First-principles data

[transition-state theory on ωB97M-V//PBE0-D3(BJ) with Lindemann falloff] gas-phase reaction Al(acac)I2 → Al(CH3)I2 + CH3C(O)CHCO, acac: acetylacetonate (remark: this method missed its lab check on main-group rates; the saddle lies below the separated products; a bond opens before this saddle, over an unknown barrier): common logarithm of an upper bound to k in s⁻¹ at 300 °C, N₂ bath gas at 100 Pa = -12.4
[transition-state theory on PBE0-D3(BJ) with Lindemann falloff] the gas-phase reaction Sc(MeCp)3 → Sc(cyclo[C(CH2)CHCHCHCH])(MeCp) + MeCpH, MeCpH: 1-methylcyclopentadiene (remark: the same calculation in ωB97M-V missed its lab check on main-group rates; the saddle lies below the separated products; a bond opens before this saddle, over an unknown barrier): common logarithm of an upper bound to k in s⁻¹ at 300 °C, N₂ bath gas at 100 Pa = -2.8
[a collision-limit estimate on CCSD(T)//PBE0-D3(BJ) with Lindemann falloff] the gas-phase reaction Al(CH3CH(CH2)CH3)2(N(CH3)2) → Al(CH3CH(CH2)CH3)(N(CH3)2) + CH3CH(CH2)CH3 (remark: not checked against measurements): common logarithm of an upper bound to k in s⁻¹ at 300 °C, N₂ bath gas at 100 Pa = -9.7
[a collision-limit estimate on ωB97M(2)//PBE0-D3(BJ) with Lindemann falloff] the gas-phase reaction Zn(C2H5)(dmap) → Zn(C2H5) + dmap, dmap: 1-dimethylamino-2-propoxide (remark: not checked against measurements): common logarithm of an upper bound to k in s⁻¹ at 300 °C, N₂ bath gas at 100 Pa = -17.9